DFT results

[r2SCAN] V2Cd3O8 (space group #4), (021) surface: specific surface energy = 0.73 J/m²